Simulation summary

crystal & symmetry & case & functional & remark & ω$_{max}$(Γ) [cm⁻¹] \\
\hline
LiBi$_4$Sb$_3$O$_{14}$ & C2/c & - & r2SCAN+D3(BJ) & without LO-TO splitting & 771 \\
ordered Cd$_{0.5}$Zn$_{0.5}$S$_{0.5}$Se$_{0.5}$ & R3m & lattice parameters set to MgZnSSe values & DFT (PBEsol) & without LO-TO splitting & 321 \\
FeCo4AgGa2 & P4/mmm & - & MACE-MPA-0 (machine-learned potential) & without LO-TO splitting & 253 \\
Ru-Ni-Cu compound RuNi$_6$Cu & P4/mmm & - & DFT (PBEsol) & without LO-TO splitting & 295 \\
tantalum tungsten titanium nitride TaW$_4$TiN$_6$ & P$\bar{6}$m2 & - & MACE-MPA-0 (machine-learned potential) & without LO-TO splitting & 514 \\
C$_{10}$H$_4$Br$_4$N$_2$ & Cc & - & rVV10 & without LO-TO splitting & 3127 \\
Al$_3$SbAs$_2$ & P$\bar{3}$m1 & - & DFT (PBEsol) & without LO-TO splitting & 310 \\
calcium vanadium iridium germanide CaVIrGe$_2$ & I$\bar{4}$m2 & - & SevenNet-l3i5 (machine-learned potential) & without LO-TO splitting & 254 \\
Ni-Cu-Al compound NiCuAl$_4$ & P3m1 & - & PET-OMat-S (machine-learned potential) & without LO-TO splitting & 353 \\
Cr-Ru-Pt compound CrRu$_2$Pt$_6$ & C2/m & - & MACE-MPA-0 (machine-learned potential) & not the ground state; without LO-TO splitting & 222 \\
Ga4AlInN6 & Cmmm & -1.6% uniaxial strain along [001] & r2SCAN meta-GGA & without LO-TO splitting & 752 \\
Ba$_2$LaSbO$_6$ & P4/mmm & - & MACE-MPA-0 (machine-learned potential) & without LO-TO splitting & 652 \\